Simulation summary

Q: What does rev-vdW-DF2+U give for FeKLa₂O₆ (space group R3̄)?
A: The magnetization M is 0.3 μB per atom.